Calculated properties

Calculations on ScAlNb2O8 (C222) (+2.4% biaxial strain parallel to (010)) with r2SCAN yield a longest Sc–X distance (X = first-shell neighbor) of 2.120 Å and an out-of-plane strain ε⊥ for the (010) orientation of -2.915 %.
With PBE, we obtain for Sc2In3AlN6 (Cm) (-1.2% biaxial strain parallel to (001)) a longest Sc–X distance (X = first-shell neighbor) of 2.328 Å and an out-of-plane strain ε⊥ for the (001) orientation of 1.100 %.
With PBE, we obtain for thortveitite (scandium pyrosilicate) (+1% biaxial strain parallel to (001)) a longest Sc–X distance (X = first-shell neighbor) of 2.228 Å and an out-of-plane strain ε⊥ for the (001) orientation of -0.989 %.
With LDA, we obtain for Sc2InN3 (C2/m) (+1.6% biaxial strain parallel to (001)) a longest Sc–X distance (X = first-shell neighbor) of 2.276 Å and an out-of-plane strain ε⊥ for the (001) orientation of -1.074 %.
Calculations on ScNbH2 (Pmmm) (+1.2% biaxial strain parallel to (100)) with PBE yield a longest Sc–X distance (X = first-shell neighbor) of 2.029 Å and an out-of-plane strain ε⊥ for the (100) orientation of -0.633 %.
Calculations on YScIn2N4 (Pmm2) (-0.8% uniaxial strain along [100]) with PBE yield a longest Sc–X distance (X = first-shell neighbor) of 2.380 Å and a ⟨ε⊥⟩ of 0.185 %.
With r2SCAN, we obtain for YScAlN3 (Imm2) a longest Sc–X distance (X = first-shell neighbor) of 2.337 Å.
With PBEsol, we obtain for bismuth scandium oxide (Pnma) (-3% [100] uniaxial strain) a longest Sc–X distance (X = first-shell neighbor) of 2.122 Å and a ⟨ε⊥⟩ of 1.014 %.